DFT results

Calculations on C19H24Cl2N2O9 (space group #1) with r²SCAN+rVV10 yield a bulk/shear modulus ratio of 2.49, a vl of 3.69 km/s, a vt of 1.88 km/s, an average sound speed v_avg of 2.11 km/s, a Debye temperature of 299 K and a minimum lattice thermal conductivity κ_min of 0.94 W/(m·K).